At the r2SCAN+rVV10 level, TaCr2S6 in C2/m shows a density of states within about 0.4 eV of the Fermi level of 0.419 states/eV per atom, a spin polarisation near the Fermi level of 69.16 %, a highest zone-centre vibration of the computed cell of 373.1 cm⁻¹ and a largest spin moment on one atom of 2.689 μB.
At the rev-vdW-DF2 level, Ge2SnTe4 in C2/m shows a density of states within about 0.4 eV of the Fermi level of 0.430 states/eV per atom.
At the r²SCAN level, MoSn2 in I4/mcm shows a density of states within about 0.4 eV of the Fermi level of 0.441 states/eV per atom.
According to SCAN+rVV10, SnGe in Cm has a density of states within about 0.4 eV of the Fermi level of 0.056 states/eV per atom.
According to WC, SiGe in I213 has a density of states within about 0.4 eV of the Fermi level of 0.188 states/eV per atom.
According to r²SCAN, Ge13C in I-4m2 (under biaxial strain of +2% in the (001) plane, other dimensions fixed) has a density of states within about 0.4 eV of the Fermi level of 0.084 states/eV per atom, an energy relative to the unstrained cell of 9.227 meV/atom and a mean in-plane stress, positive in tension of 3.334 GPa.
At the HSE06 level, Ti10CdIn in C2/m (-3% uniaxial strain parallel to [100]) shows a density of states within about 0.4 eV of the Fermi level of 0.859 states/eV per atom.
At the PBEsol level, WPt in P-1 shows a density of states within about 0.4 eV of the Fermi level of 0.569 states/eV per atom, a shear modulus (Hill average) of 76.63 GPa, a Young's modulus (Hill average) of 212.5 GPa, a Drude plasma energy (mean over directions) of 5.843 eV, a resistivity times mean free path, ρλ (mean over directions) of 9.015 10⁻¹⁶ Ω m² and a Poisson's ratio (Hill average) of 0.386.
According to r2SCAN+D3(BJ), ZrTaSi2Te2 in Imma has a density of states within about 0.4 eV of the Fermi level of 0.297 states/eV per atom, a highest zone-centre vibration of the computed cell of 392.6 cm⁻¹ and an energy of mixing from TaSiTe and ZrSiTe in the P4/nmm structure of 7.686 meV/atom.
According to vdW-DF3-opt2, ScTiGe in P4/nmm has a density of states within about 0.4 eV of the Fermi level of 0.883 states/eV per atom.
At the r²SCAN level, TaMo5 in P2/m shows a density of states within about 0.4 eV of the Fermi level of 0.493 states/eV per atom and a highest zone-centre vibration of the computed cell of 276.6 cm⁻¹.
According to r²SCAN, Pd8Au2AlIn in P-1 has a density of states within about 0.4 eV of the Fermi level of 0.528 states/eV per atom, a highest zone-centre vibration of the computed cell of 211.6 cm⁻¹ and an energy of mixing from Pd4AuIn and Pd4AuAl in the C2/m structure of 4.566 meV/atom.